We ran DD-RSH-CAM on a Ni-on-Sc substitution (Ni_Sc) in cubic scandia (Ia-3, #206) (on the 8a site with 6 O neighbours at a mean 2.12 Å) and found that its distance from the Ni atom to its nearest neighbour, O (charge +2) is 1.98 Å, its displacement of the Ni atom from the lattice site (charge +2) is 0.00 Å, its distance from the Ni atom to its nearest neighbour, O (charge 0) is 2.03 Å, its displacement of the Ni atom from the lattice site (charge 0) is 0.00 Å, its distance from the Ni atom to its nearest neighbour, O (charge -1) is 2.15 Å and its displacement of the Ni atom from the lattice site (charge -1) is 0.00 Å.